Calculated properties

formation of [GeCl3(OH)2]⁻ from [GeCl3(OH)] and H2O in aqueous solution with release of H⁺ by PBE0-D3(BJ)/SMD//B3LYP-D4 with no outer waters and a literature proton hydration energy (remark: the same calculation in ωB97M-V/SMD missed its lab check; the method's mean absolute error on like measurements is 4.1 log units) => ionisation constant pKa at 25 °C 1.3
the aqueous equilibrium [Cu(NH3)(H2O)2]⁺ ⇌ [Cu(NH3)(OH)] + H2O + H⁺ by ωB97M-V/C-PCM//B3LYP-D4 with no outer waters and a literature proton hydration energy (remark: the same calculation in ωB97M-V/SMD missed its lab check) => ionisation constant pKa at 25 °C 7.0
deprotonation of aqueous C3H6NO2S⁻ to give C3H5NO2S²⁻ and H⁺, ligand, in any protonation state: L-cysteinate by PBE0-D3(BJ)/SMD//B3LYP-D4 with 12 explicit outer waters (remark: the method's mean absolute error on like measurements is 1.6 log units) => ionisation constant pKa at 25 °C 7.8
acid ionization [WO(OH)3(H2O)2](aq) ⇌ H⁺(aq) + [WO(OH)4(H2O)]⁻(aq) by ωB97M-V/C-PCM//B3LYP-D4 with no outer waters and a literature proton hydration energy (remark: the same calculation in ωB97M-V/SMD missed its lab check) => ionisation constant pKa at 25 °C 1.6